| crystal | space group | case | functional | remark | result |
|---|---|---|---|---|---|
| diamond cubic Si | Fd-3m, #227 | Bi_{Si}-S_{Si}, overall spin moment 0 μB when the defect charge is +1, 1 μB when it is 0 | HISS | it has rearranged away from the named sites; such barriers missed their lab check, and real ones can be far lower | activation barrier for capture of an electron at charge +1, Marcus model 0.02 eV |
| alpha-quartz SiO2 | - | v_{O}-H_{i}, N↑ − N↓ equivalent to 1 μB at q = 0 and 0 μB at q = -1, higher-lying local minimum at q = 0 | DFT (r2SCAN) | one charge is never the lowest (negative U); one vibration describes it poorly; the carrier moves to other atoms on the way, and a lower barrier may exist; such barriers missed their lab check, and real ones can be far lower | non-radiative hole-capture barrier by Marcus theory, starting from charge state -1 0.43 eV |